Q: What does r2SCAN give for MgGa4O7 (space group C2/c)?
A: The vibrational Helmholtz energy A_vib at 50 K is 73 meV atom⁻¹, the vibrational Helmholtz energy A_vib at 100 K is 71 meV atom⁻¹, the vibrational Helmholtz energy A_vib at 200 K is 63 meV atom⁻¹, the vibrational Helmholtz energy A_vib at 298 K is 47 meV atom⁻¹, the vibrational Helmholtz energy A_vib at 600 K is -34 meV atom⁻¹ and the vibrational Helmholtz energy A_vib at 1000 K is -197 meV atom⁻¹.

Task: estimate the r²SCAN+rVV10 result for ordered Cd₀.₇₅Zn₀.₂₅Te (space group No. 215).
Answer: vibrational Helmholtz energy A_vib at 50 K 18 meV atom⁻¹, vibrational Helmholtz energy A_vib at 100 K 10 meV atom⁻¹, vibrational Helmholtz energy A_vib at 200 K -20 meV atom⁻¹, vibrational Helmholtz energy A_vib at 298 K -63 meV atom⁻¹, vibrational Helmholtz energy A_vib at 600 K -236 meV atom⁻¹ and vibrational Helmholtz energy A_vib at 1000 K -526 meV atom⁻¹